Calculated properties

LuSiO2N(11-1) surface (space group C2/c) by r²SCAN → surface energy 1.43 J/m²
Cu4MnTh(110) surface (space group F-43m) by r²SCAN → surface energy 1.63 J/m²
Zn2Mg5O7(20-3) surface (space group C2/m) by r²SCAN → surface energy 1.01 J/m²
SnBaSb2(312) surface (space group I4/mcm) by r2SCAN+rVV10 → surface energy 0.61 J/m²
Al3NbN4 (space group P63/mmc), (10-10) surface by r²SCAN → surface energy 2.16 J/m²
TcYSi2(170) surface (space group Cmcm) by r²SCAN → surface energy 1.57 J/m²
MoSi2CN3(100) surface (space group Pnma) by r²SCAN → surface energy 0.06 J/m²
HfScO3F(100) surface (space group P21/c) by r²SCAN → surface energy 0.83 J/m²
Rh4Mg8Ca2Na(111) surface (space group I4/mmm) by r²SCAN → surface energy 0.93 J/m²
AgTe3 (space group Im-3m), (211) surface by r2SCAN+rVV10 → surface energy 0.42 J/m²
Fe7Mn2Si3(011) surface (space group P-1) by r²SCAN → surface energy 2.01 J/m²
Th2CsAs2P(01-12) surface (space group P3m1) by r2SCAN+rVV10 → surface energy 0.74 J/m²
PdRe3W3Ti3(103) surface (space group P4/mmm) by r²SCAN → surface energy 3.05 J/m²
Au2PtCs2(010) surface (space group Cmce) by r2SCAN+rVV10 → surface energy 0.29 J/m²
Ta5CN4(21-30) surface (space group P-6m2) by r²SCAN → surface energy 3.20 J/m²
CaSrS2(001) surface (space group P4/mmm) by r2SCAN+rVV10 → surface energy 0.59 J/m²